First-principles data

Formula; Space group; Functional; Result
Eu2BN2I; P21/m, #11; r²SCAN; "mean Bader charge (Eu) 1.52 e; mean Bader charge (B) 2.11 e; mean Bader charge (N) -2.16 e; mean Bader charge (I) -0.82 e"
Mn3Am2Sb4S12; C2/m, #12; r²SCAN; "mean Bader charge (Mn) 1.30 e; mean Bader charge (Am) 1.67 e; mean Bader charge (Sb) 1.29 e; mean Bader charge (S) -1.03 e"
Ga2S3; I41md; r2SCAN+rVV10; "mean Bader charge (Ga) 1.30 e; mean Bader charge (S) -0.87 e"
BeAt2O6; P21, #4; r²SCAN; "mean Bader charge (Be) 1.77 e; mean Bader charge (At) 2.78 e; mean Bader charge (O) -1.22 e"
Ba3Si23; Pm-3n; r²SCAN; "mean Bader charge (Ba) 1.28 e; mean Bader charge (Si) -0.17 e"
HfTaO3N; P21; r²SCAN; "mean Bader charge (Hf) 2.68 e; mean Bader charge (Ta) 2.89 e; mean Bader charge (O) -1.31 e; mean Bader charge (N) -1.64 e"
Ti2Ir3In2; R-3m, #166; r²SCAN; "mean Bader charge (Ti) 1.57 e; mean Bader charge (Ir) -1.41 e; mean Bader charge (In) 0.54 e"
V5Mo3; Cmmm; r²SCAN; "mean Bader charge (V) 0.41 e; mean Bader charge (Mo) -0.68 e"
CaAgUSe4; Imma, #74; r2SCAN+rVV10; "mean Bader charge (Ag) 0.42 e; mean Bader charge (Ca) 1.48 e; mean Bader charge (U) 2.01 e; mean Bader charge (Se) -0.98 e"
Be(NH3)4Cl2; Pna21, #33; r2SCAN+rVV10; "mean Bader charge (Be) 1.73 e; mean Bader charge (N) -1.34 e; mean Bader charge (H) 0.43 e; mean Bader charge (Cl) -0.79 e"
Ba7Cu3; P63mc; r²SCAN; "mean Bader charge (Ba) 0.69 e; mean Bader charge (Cu) -1.58 e"
Sc3Rh2Ag; P4/mmm, #123; r²SCAN; "mean Bader charge (Sc) 1.56 e; mean Bader charge (Rh) -1.73 e; mean Bader charge (Ag) -1.22 e"
double perovskite Ca2FeWO6; P21/c; r2SCAN+U; "mean Bader charge (Ca) 1.61 e; mean Bader charge (Fe) 1.51 e; mean Bader charge (W) 3.17 e; mean Bader charge (O) -1.32 e"
Ca4Pt2N; I4/mmm, #139; r²SCAN; "mean Bader charge (Ca) 1.38 e; mean Bader charge (Pt) -1.80 e; mean Bader charge (N) -1.94 e"
EuSeO3; Pnma, #62; r²SCAN; "mean Bader charge (Eu) 1.71 e; mean Bader charge (Se) 1.93 e; mean Bader charge (O) -1.22 e"
Pd9PtAu2; P4/mmm, #123; r²SCAN; "mean Bader charge (Pd) 0.06 e; mean Bader charge (Pt) -0.20 e; mean Bader charge (Au) -0.16 e"
AuNb2S6; C2/m, #12; r2SCAN+rVV10; "mean Bader charge (Au) 0.23 e; mean Bader charge (Nb) 1.92 e; mean Bader charge (S) -0.68 e"
Sc3OsC3; Cmcm; r²SCAN; "mean Bader charge (Sc) 1.69 e; mean Bader charge (Os) -0.08 e; mean Bader charge (C) -1.67 e"
La5In2Si2; Cmce, #64; r²SCAN; "mean Bader charge (La) 1.20 e; mean Bader charge (In) -1.39 e; mean Bader charge (Si) -1.61 e"
CoMoSeO6; P21212, #18; r2SCAN+U+rVV10; "mean Bader charge (Co) 1.47 e; mean Bader charge (Mo) 2.75 e; mean Bader charge (Se) 2.12 e; mean Bader charge (O) -1.06 e"
La2MgIr3As4; P-4m2; r²SCAN; "mean Bader charge (La) 1.59 e; mean Bader charge (Mg) 1.61 e; mean Bader charge (Ir) -0.93 e; mean Bader charge (As) -0.50 e"
Ca2PaN3; Immm; r²SCAN; "mean Bader charge (Ca) 1.45 e; mean Bader charge (Pa) 2.46 e; mean Bader charge (N) -1.79 e"
Sm2Rh3Ge; R-3m, #166; r²SCAN; "mean Bader charge (Sm) 1.42 e; mean Bader charge (Rh) -0.89 e; mean Bader charge (Ge) -0.17 e"
Y2Rh2ZnAl; Ibam, #72; r²SCAN; "mean Bader charge (Y) 1.62 e; mean Bader charge (Rh) -2.38 e; mean Bader charge (Zn) -0.04 e; mean Bader charge (Al) 1.56 e"